At the WC level, Ga3BN2P2(11-20) surface (space group P3m1) (film thickness 5.0 Å) shows a CBM depth below vacuum of 4.40 eV.
According to GGA-PBEsol, Hf2LiN3 (space group C2/m) (remark: doubtful: it relaxed to a cell whose proportions differ from the given one's by over 8%) has a hole effective mass mh* harmonically averaged over directions of 0.747 mₑ.
At the mBEEF level, the V(Zn)⁰ defect (site 2 of 2) in Zn2HgCd3Te6 (space group Pm) (24-atom simulation cell) shows a theoretical largest eigenvalue gap in the neighborhood of the Fermi level of 0.953 eV and a theoretical occupied-unoccupied gap of 0.000 eV.
According to rVV10, a two-dimensional crystal of ordered W0.5Mo0.5SSe (space group C2/m) (1-layer slab) has a cleavage energy of 0.43 J/m^2.
According to HSE, Ag6TeO8 (space group R-3) has an electronic DOS in a window of about ±0.4 eV centered on the Fermi energy of 0.301 states/eV per atom.
According to OFR2, BiPb2Pd10Sb (space group I4/mmm) (remark: doubtful: it includes the strain energy of another functional's geometry) has an energy relative to the composition-weighted average of Pd5PbSb and Pd5PbBi in their P4/mmm forms of 5.525 meV atom⁻¹.
At the HSE12s level, Cu3Ni(001) surface (space group Pmmn) (film thickness 4.3 Å) shows a work function Φ of 4.63 eV.
At the SCAN+rVV10 level, the He(i)⁰ defect in SrAs (space group P-6m2) (32-atom simulation cell) shows a theoretical largest eigenvalue gap in the neighborhood of the Fermi level of 0.212 eV and a theoretical occupied-unoccupied gap of 0.212 eV.